## YAG garnet, Li_Y center
DD-RSH-CAM results
distance from the Li atom to its nearest neighbour, O (charge -2): 2.32 Å
displacement of the Li atom from the lattice site (charge -2): 0.03 Å

## Aurivillius-phase strontium bismuth tantalate in Cmc2₁, #36, Li_Sr center
HSE06 results
distance from the Li atom to its nearest neighbour, O (charge +1): 2.14 Å
displacement of the Li atom from the lattice site (charge +1): 0.45 Å
distance from the Li atom to its nearest neighbour, O (charge -1): 2.05 Å
displacement of the Li atom from the lattice site (charge -1): 0.68 Å